Calculated properties

Calculations on Mn3Si (Fm-3m) with PBEsol (remark: doubtful) yield an electronic DOS in a window of about ±0.2 eV centered on the Fermi energy of 0.931 states/eV per atom, a mean Fermi velocity ⟨v_F⟩ of 1.799 10⁵ m/s, a spin polarisation of the electronic states near the Fermi level of 75.87 % and a largest local spin magnetic moment μ_spin of 2.240 μB. In the lab, Mn3Si (Fm-3m) shows an ordered moment of 0.2 μB (Heusler type, for Mn, Mn II site, approximate).

With SevenNet-0 (machine-learned potential), we obtain for Ga3PSb2 (I-4m2) a lowest zone-centre optic mode frequency (negative when imaginary) of 46.91 cm^-1.